| Compound | Case | Functional | Interlayer binding energy Eb of the two sheets [J/m2] |
|---|---|---|---|
| tin dioxide | sheet, two layers, turned 180°, O over O | SevenNet-l3i5+D3(BJ) (machine-learned potential) | 0.146 |
| ZrSSe | sheet, two layers, turned 180°, S over Zr | PET-OMAD-S+D3(BJ) (machine-learned potential) | 0.635 |
| molybdenum diselenide | sheet, two layers, turned 180°, Se over Se | DFT-LDA | 0.117 |
| germanium carbide | sheet, two layers, parallel, C over a hollow | rev-vdW-DF2 | 0.303 |